Calculated properties

Task: estimate the RPBE//rev-vdW-DF2 result for the reaction COOH* → COH* + O* on Ir(211) (remark: not checked against measurements).
Answer: energy of reaction with all species adsorbed separately -0.06 eV

Q: What does DFT (r2SCAN) give for the 17 O atoms (those within 4 Å of the defect) at an O vacancy holding two H (charge 0; as two H on metals; the missing O was bonded to 1 In, 1 Ga and 1 Zn; nearest metals Zn at 2.1 Å, In at 2.1 Å, Zn at 2.7 Å, Ga at 3.0 Å and Ga at 3.1 Å) in melt-quenched amorphous InGaZnO4 (quench rate 3 K/ps) (remark: not checked against measurements; a learned potential made the glass)?
A: The site-averaged initial-state O 1s CLBE shift relative to the same sites without the defect is -0.11 eV.

Q: What does DD-PBE0 on HSE06 geometries give for the carbon-carbon pair (C_Si–C_i) in diamond cubic silicon in Fd-3m, cubic (charge -1, spin 1/2, about C2v symmetry, nucleus: Si with 1 C at 1.85 Å and 3 Si at 2.34 to 2.43 Å, 2.77 Å from the atom with the most spin, mean of 2 alike)?
A: The Voronoi spin population of the atom is 0.040 electrons.

Q: What does DFT-PBEsol give for Ru65Al35 with an amorphous structure (melt-quenched) (remark: a learned potential made the glass)?
A: The ρ is 9.00 g/cm3.

Task: estimate the r2SCAN+rVV10 result for the reaction Cl(g) → Cl(surface) on Cl/W(110) with 14.2 Cl atoms nm⁻² adsorbed on the originally clean surface (0.85 nm² cell) (remark: this method missed its lab check; a rebuilt layer, which a real surface needn't reach).
Answer: average reaction energy from zero to this coverage -3.48 eV

Q: What does DFT (r2SCAN) give for the boron-silicon pair (B_Si–Si_N) in β-silicon nitride (in its lowest form at each charge) (remark: not checked against measurements)?
A: The V_rel (q = +2, EF = VBM) is 4.9 Å3, the relaxation volume in charge state +2 with the Fermi level at the conduction band minimum is 9.5 Å3, the rate of change of the formation energy with equibiaxial tensile strain in (001), charge +2, Fermi level at the top of the valence band is -349 meV/%, the rate of change of the formation energy with uniaxial-stress tensile strain along [100], q = +2, Fermi energy at the valence band edge, lowest value over orientations is -166 meV/% and the upper limit over orientations of the formation energy vs. tensile strain slope, uniaxial stress along [100], charge +2, Fermi energy at the valence band edge is 29 meV/%.

Q: What does PBEsol ΔSCF on r2SCAN+rVV10 geometries give for a Hf atom (bonded to 4 Br, and to O of the surface) of intact adsorbed HfBr4 on α-cristobalite SiO2(101) with 2.4 OSiMe3 and 2.4 OH per nm² (coverage 0.61 per nm²) (remark: its lab check passed, but had no case like this; one of several forms of this termination; its calibration, in a metal, may not carry over; less sure for a transition metal in a compound)?
A: The Hf 4f7/2 binding energy (referenced to the vacuum level of the adsorbate-free surface, calibrated to one measured line) is 22.01 eV.

Q: What does PBEsol + Boltzmann transport with a constant mean free path give for PdSbTe in P213 (r2SCAN structure) (remark: the same calculation in r2SCAN missed its lab check; the mean Hall coefficient's sign depends on the scattering that is assumed)?
A: The weak-field ordinary Hall coefficient at 295 K is 0.509 ×10⁻¹⁰ m³/C.

Task: estimate the hybrid DFT (HSE06) result for nitrogen-site silicon in wurtzite aluminum nitride (net spin 2 μB at charge +1 and 1 μB at charge 0) (remark: such values missed their lab check).
Answer: Franck–Condon shift dFC in charge state +1, from the geometry of charge state 0 0.74 eV, SHR in charge state +1, from the geometry of charge state 0 16, energy of the effective phonon mode at charge +1, 1D configuration coordinate for the +1/0 transition 39 meV, Franck–Condon shift dFC in charge state 0, from the geometry of charge state +1 0.80 eV, SHR in charge state 0, from the geometry of charge state +1 15 and energy of the effective phonon mode at charge 0, 1D configuration coordinate for the +1/0 transition 45 meV

Q: What does transition-state theory on rev-vdW-DF2//r2SCAN+rVV10 give for the reaction aniline → NHPh* + H* (by N-H scission) on Co(0001), with a full layer of H in fcc hollows (0.84 nm² cell, gas at 10 Pa) (remark: this method missed its lab check on sticking probabilities; assumes that the H is carried off)?
A: The log10 of the site-normalised net rate (s⁻¹) at 150 °C, parallel reactions not considered is -16.0, the log10 of the site-normalised net rate (s⁻¹) at 250 °C, parallel reactions not considered is -13.0, the log10 of the site-normalised net rate (s⁻¹) at 350 °C, parallel reactions not considered is -10.9 and the log10 of the site-normalised net rate (s⁻¹) at 450 °C, parallel reactions not considered is -9.4.

Q: What does HSE06 ΔSCF on r2SCAN+rVV10 geometries give for a surface Zr atom (bonded to 6 O; 2.1 Å below the surface's top heavy atom; one of 3 alike) of ZrO2(-111) (monoclinic, hydroxylated, 2.3 terminal OH + 2.3 bridging OH + 2.3 H2O per nm²) (remark: its lab check passed, but had no case like this; its calibration, in a metal, may not carry over; less sure for a transition metal in a compound)?
A: The zirconium 3d5/2 ionisation energy referred to the vacuum level and calibrated against one measured line is 186.49 eV.

Q: What does r2SCAN molecular dynamics give for the recoil ejection of GeH2 from the surface of H-terminated Si0.5Ge0.5(100)-(2×1) (one H per dimer atom) after addition of 2.4 HF per nm² (kick along the outward normal to the group GeH2 as a whole, which has 1 Ge-Si and 1 Ge-Ge bonds to the surface and whose Ge lies 2.98 Å below the highest atom, 1.22 nm² cell at 0 K, one trajectory after a recoil of 5.64 eV)?
A: The restoring force on GeH2 at 14.8 fs is 2.78 eV/Å, the restoring force on GeH2 at 29.8 fs is 3.30 eV/Å, the restoring force on GeH2 at 49.3 fs is 3.05 eV/Å, the restoring force on GeH2 at 80.8 fs is 1.20 eV/Å, the restoring force on GeH2 at 137.8 fs is 0.48 eV/Å and the restoring force on GeH2 at 223.3 fs is 0.03 eV/Å.